Calculated properties

r2SCAN predicts that CoPtGeSi in Pmn21 has a crystal density of 10.52 g/cm^3, a mean distance to the closest neighbouring atom of 2.348 Å, a lattice parameter a of 3.493 Å, a cell length b of 5.336 Å, a lattice parameter c of 6.011 Å and a Co-site bond length averaged over the 10 nearest neighbours of 2.607 Å.
PBE predicts that Hf3SnO8 in I-42m has a crystal density of 9.377 g/cm^3, a mean distance to the closest neighbouring atom of 2.046 Å, a lattice parameter a of 5.109 Å, a lattice parameter c of 10.62 Å and a Sn-site bond length averaged over the 4 nearest neighbours of 1.997 Å.